Computed values

formula & case & method & Hf-Ge distance [Å] & Hf-N distance (center to ligand) [Å] & Ge-Hf-N angle [degrees] & N-Hf-N angle [degrees] \\
\hline
gaseous Hf(GeH3)(NMe2)3 & name: tris(dimethylamido)(germyl)hafnium & ωB97X-D3(BJ) & 2.746 & 2.022 & 106 & 113 \\